First-principles data

1. VMn2Ge (space group P4/mmm), ε_biax = -2.4% in the (100) plane: PBEsol net moment 0.22 μB per atom
2. LaNiO2 (space group R-3m), on the lattice of GdNiO2: PBEsol net moment 0.25 μB per atom
3. alpha-O (space group C2/m), started as C2/c: BEEF-vdW net moment 1.00 μB per atom
4. ZnVAlO4 (space group Imma), collinear AFM, moments changing sign from one (110) plane to the next: HSE06 net moment 0.00 μB per atom
5. RuCoSi (space group P4/nmm), ε_biax = +1.5% in the (001) plane: PBEsol net moment 0.26 μB per atom
6. CrC (space group Fm-3m), ε_biax = -2% in the (001) plane: PBEsol (remark: doubtful) net moment 0.23 μB per atom
7. CoPtPdCu (space group P4mm), spins up-up-down: rev-vdW-DF2 net moment 0.23 μB per atom
8. YbMnSb2 (space group P4/nmm), FM configuration: BLYP (remark: 4f moments left out) net moment 0.96 μB per atom
9. NiPt2Cu3 (space group Pmmm): HSEsol net moment 0.25 μB per atom
10. PbVF6 (space group R-3), lattice parameters set to PbMoF6 values: PBEsol net moment 0.12 μB per atom
11. Sr2IrBiO6 (space group P-1): LDA (remark: not the ground state) net moment 0.07 μB per atom
12. MgMnGe (space group P4/nmm): PBEsol net moment 0.63 μB per atom